* NiAs-type magnesium telluride, (0001) in-plane biaxial strain of +3%: TPSS directional harmonic mean hole mass ⟨1/m_h*⟩⁻¹ 0.283 m0, E_strain 14.33 meV atom⁻¹, average in-plane normal stress (+ tensile, − compressive) 2.754 GPa
* chalcopyrite silver aluminium telluride, (100) in-plane biaxial strain of +3%: r2SCAN-L directional harmonic mean hole mass ⟨1/m_h*⟩⁻¹ 0.313 m0
* PdK2F3Cl (Amm2): r2SCAN (remark: doubtful) directional harmonic mean hole mass ⟨1/m_h*⟩⁻¹ 1.711 m0
* C4H5N2O3P (P2_1/c), at a pressure of 1 GPa: rVV10 (remark: doubtful) directional harmonic mean hole mass ⟨1/m_h*⟩⁻¹ 2.211 m0
* SnGe3Se3Te (Pm), [010]–[100] shear strain: +3.38%: LDA (remark: doubtful: the gap is so narrow that the bands may be inverted) directional harmonic mean hole mass ⟨1/m_h*⟩⁻¹ 0.275 m0
* potassium zinc arsenide KZnAs (P6_3/mmc): r2SCAN directional harmonic mean hole mass ⟨1/m_h*⟩⁻¹ 0.137 m0
* Cd5ZnSSe5 (P3m1): LDA+U directional harmonic mean hole mass ⟨1/m_h*⟩⁻¹ 0.143 m0
* BiYLa2O4Te2 (Amm2): MS-PBEl directional harmonic mean hole mass ⟨1/m_h*⟩⁻¹ 0.508 m0
* Zn2HgS2Te (I-4m2), at 6 GPa: GLLB-SC directional harmonic mean hole mass ⟨1/m_h*⟩⁻¹ 0.233 m0
* SnZrS2Se2 (P3m1): r2SCAN+D3(BJ) directional harmonic mean hole mass ⟨1/m_h*⟩⁻¹ 0.346 m0
* BiSCl (Pnma), on the lattice of BiSBr: rev-vdW-DF2 directional harmonic mean hole mass ⟨1/m_h*⟩⁻¹ 0.922 m0
* AgNCO (P2_1/m), at a pressure of 1.5 GPa: HSE06+D3 (remark: doubtful) directional harmonic mean hole mass ⟨1/m_h*⟩⁻¹ 1.441 m0
* C7H4Br2O (P2_1/m): r2SCAN+rVV10 directional harmonic mean hole mass ⟨1/m_h*⟩⁻¹ 1.206 m0
* AuCa2O2Cl (R-3m): LDA (remark: doubtful) directional harmonic mean hole mass ⟨1/m_h*⟩⁻¹ 6.532 m0
* cesium potassium sodium arsenide CsKNaAs (P-3m1): LDA (remark: doubtful) directional harmonic mean hole mass ⟨1/m_h*⟩⁻¹ 0.995 m0
* Rb6H4ClF (C2/m): HSE06 (remark: doubtful) directional harmonic mean hole mass ⟨1/m_h*⟩⁻¹ 2.779 m0
* GeSi2O6 (C222), +1.6% biaxial strain in the (001) plane, other dimensions held: mBJ (remark: doubtful) directional harmonic mean hole mass ⟨1/m_h*⟩⁻¹ 4.227 m0
* brookite TiO2 (Pbca), +3.6% shear strain between [001] and [100]: GFN1-xTB (tight binding) directional harmonic mean hole mass ⟨1/m_h*⟩⁻¹ 2.950 m0, E_strain 2.634 meV atom⁻¹, shear stress τ 2.424 GPa; vs experiment: unstrained TiO2 (anatase, I41/amd): hole mass 0.8 m_e
* PbCdSTe (R3m): r2SCAN directional harmonic mean hole mass ⟨1/m_h*⟩⁻¹ 0.329 m0
* indium gallium tungsten oxide InGaWO6 (P-31c): rSCAN (remark: doubtful) directional harmonic mean hole mass ⟨1/m_h*⟩⁻¹ 2.015 m0
* P2TeO8 (C2/m): r2SCAN+D3(BJ) (remark: doubtful) directional harmonic mean hole mass ⟨1/m_h*⟩⁻¹ 1.172 m0
* Zn3Se2Te (P31m): N12 directional harmonic mean hole mass ⟨1/m_h*⟩⁻¹ 0.262 m0
* magnesium cobalt tin oxide MgCoSn2O6 (R3): r2SCAN+rVV10 directional harmonic mean hole mass ⟨1/m_h*⟩⁻¹ 7.829 m0, largest atomic spin magnetic moment 2.633 μ_B
* zinc-blende Si0.5Ge0.5 (F-43m): LDA directional harmonic mean hole mass ⟨1/m_h*⟩⁻¹ 0.147 m0
* NaCs2NF6 (Fm-3m), at a pressure of 9 GPa: SCAN+rVV10 directional harmonic mean hole mass ⟨1/m_h*⟩⁻¹ 6.640 m0
* ScGaB2O6 (R-3): r2SCAN directional harmonic mean hole mass ⟨1/m_h*⟩⁻¹ 2.094 m0
* KAuCdS2 (P2/c), +1% uniaxial strain along [100]: vdW-DF directional harmonic mean hole mass ⟨1/m_h*⟩⁻¹ 0.985 m0
* Ag2Ge4O9 (Pca2_1): PBEsol (remark: doubtful) directional harmonic mean hole mass ⟨1/m_h*⟩⁻¹ 6.315 m0
* AlPO2Se2 (P1): AM05 directional harmonic mean hole mass ⟨1/m_h*⟩⁻¹ 1.113 m0
* Ba5SrTi4O14 (Amm2): PBEsol (remark: doubtful) directional harmonic mean hole mass ⟨1/m_h*⟩⁻¹ 1.355 m0
* ZnBa3P2O (P4/mmm), at a pressure of 3 GPa: r2SCAN directional harmonic mean hole mass ⟨1/m_h*⟩⁻¹ 0.346 m0
* Li2AgF3 (P-3m1): PBEsol (remark: doubtful) directional harmonic mean hole mass ⟨1/m_h*⟩⁻¹ 2.867 m0